Crystal & System & Method & Remark & Quadrupole coupling C_Q of ¹⁷O [MHz] \\
\hline
a-In–Ga–Zn–O with cation ratio In:Ga:Zn = 1:1:4 & O atom (bonded to 2 In and 2 Zn at 1.98 to 2.31 Å), defect-free, quenched sample 3 & LAK on r²SCAN geometries & such values missed their lab check; a learned potential made the glass & 2.10 \\